Calculated properties

Compound & Case & Theory & Remark & Isotropic ⁹¹Zr hyperfine coupling a [MHz] \\
\hline
m-zirconia & nitrogen interstitial, charge 0, spin 1/2, about C1 symmetry, nucleus: Zr with 7 O at 2.10 to 2.32 Å and 1 N at 2.20 Å, 2.2 Å from the atom with the most spin & DD-PBE0 on HSE06 geometries & this charge is never the stable one; the isotropic part is numerically unsure by about 3 MHz; the isotropic part lacks core polarization & 5.18 \\